Simulation summary

- ZrAuInSn in Pmmm, neutral vacancy on the indium sublattice (V_In), vs. pure elements, 32 atoms/cell: GGA-PBEsol defect formation enthalpy ΔH_f 0.6 eV
- BaCrSeO₆ in C2, neutral native oxygen interstitial (Oᵢ), vs. pure elements, 27 atoms/cell: MS0 (remark: doubtful: it includes the strain energy of another functional's geometry) defect formation enthalpy ΔH_f 0.8 eV
- ordered GaP₀.₅As₀.₅ in Pmc2₁, neutral vacancy on the gallium sublattice (V_Ga) (site 3 of 4), vs. pure elements, 32 atoms/cell: HSE (remark: doubtful: it includes the strain energy of another functional's geometry) defect formation enthalpy ΔH_f 4.3 eV
- FrMnO6At in P312, neutral Fr interstitial, 27-atom cell, from the pure elements: GGA-PBEsol (remark: not the ground state) defect formation enthalpy ΔH_f -2.2 eV
- PtSbAs in P2₁3, neutral antimony-on-arsenic antisite (Sb_As), vs. pure elements, 48 atoms/cell: r²SCAN defect formation enthalpy ΔH_f 0.3 eV
- NbMoS₂Se₂ in P-6m2, neutral sulfur-on-molybdenum antisite (S_Mo), vs. pure elements, 24 atoms/cell: rev-vdW-DF2 defect formation enthalpy ΔH_f 4.3 eV
- WMo8 in I4/mmm, neutral W-on-Mo antisite (next to 6 Mo and 2 W), 27-atom cell, W-rich: r²SCAN defect formation enthalpy ΔH_f 0.0 eV
- BaRu2Ge2 in Fddd, neutral Ru interstitial, 30-atom cell, from the pure elements: GGA-PBEsol defect formation enthalpy ΔH_f 2.4 eV